Co₇Mo₆ (space group R3̄m), +2.4% [0001] uniaxial strain, lateral dimensions fixed; SevenNet-0 (machine-learned potential); energy relative to the unstrained cell: 8.077 meV/atom; uniaxial stress, positive in tension: 8.022 GPa
BaZrPbO5 (space group C2/c), +1% biaxial strain in the (100) plane; r²SCAN; energy relative to the unstrained cell: 1.785 meV/atom; mean in-plane stress, positive in tension: 1.977 GPa
RuMo₂Ti₂ (space group I4/mmm), under uniaxial strain of +2.4% in the [100] direction; MACE-MPA-0 (machine-learned potential); energy relative to the unstrained cell: 9.402 meV/atom; uniaxial stress, positive in tension: 8.059 GPa
ZnScInO₄ (space group R3m), under biaxial strain of +2% in the (0001) plane, other dimensions fixed; r²SCAN; energy relative to the unstrained cell: 11.94 meV/atom; mean in-plane stress, positive in tension: 7.491 GPa